{"compound": "stishovite (silica)", "space_group": "P4₂/mnm", "system": "(001)-oriented surface, 4.0 Å film", "method": "DFT (PBEsol)", "surface energy per unit area [J m-2]": 3.20, "experiment": "SiO2 (amorphous): mean surface energy = 0.27 J/m² (surface enthalpy)"}
{"compound": "FeTeS", "space_group": "Pmn2₁", "method": "HSE06 hybrid DFT", "calculated smallest valence-to-conduction band gap at the same k-point [eV]": 1.412}
{"compound": "(010)-oriented scandium monogermanide surface", "space_group": "Cmcm", "system": "10.1 Å film", "method": "DFT (PBE)", "density of states within about 0.2 eV of the Fermi energy [states/eV per atom]": 0.595}
{"compound": "(010)-oriented SiGe₂N₄ surface", "space_group": "P2₁/m", "system": "7.6 Å film", "method": "BLYP", "E_vac − E_CBM [eV]": 4.66}
{"compound": "(001)-oriented C49 hafnium disilicide surface", "system": "5.5 Å film", "method": "DFT (PBEsol)", "average nearest-neighbor distance ⟨dNN⟩ [Å]": 2.529, "distance between the top and bottom atomic planes of the slab [Å]": 3.837, "min. internuclear distance [Å]": 2.376}
{"compound": "Sn₃WS₄Se₄", "space_group": "P6̄m2", "method": "rVV10", "volume per atom [Å^3/atom]": 23.5}
{"compound": "(101)-oriented HfNbO₄ surface", "space_group": "P4/mmm", "system": "11.6 Å film", "method": "DFT (PBE)", "WF [eV]": 3.83}
{"compound": "Hf₄ZrTi₂IrSi₈", "space_group": "Pm", "method": "DFT (PBEsol)", "density of states within about 0.4 eV of the Fermi energy [states/eV per atom]": 0.430}